{"compound": "SrZrTeO6", "space_group": "P312", "method": "N12", "volume [Å³/atom]": 14.7}
{"compound": "SrCaTe4", "space_group": "P4/nbm", "system": "uniaxial strain ε = +1.6% along [110]", "method": "PET-OMat-S (machine-learned potential)", "volume [Å³/atom]": 34.0}
{"compound": "W2S3Se", "space_group": "R3m", "system": "ε_biax = -1.2% in the (0001) plane", "method": "HSE06+D3(BJ)", "theoretical smallest direct gap [eV]": 2.351}
{"compound": "Sn4Ge5Si5", "space_group": "R3m", "system": "+2% (0001) biaxial strain, out-of-plane dimension fixed", "method": "PET-OMat-S (machine-learned potential)", "energy relative to the unstrained cell [meV/atom]": 8.448, "mean in-plane stress, positive in tension [GPa]": 2.497}